DFT results

Task: estimate the HSE06 result for a neutral C interstitial in SrCd2Ge2 [I4/mmm] (supercell size: 25 atoms).
Answer: density of states within about 0.4 eV of the Fermi energy 0.280 states/eV per atom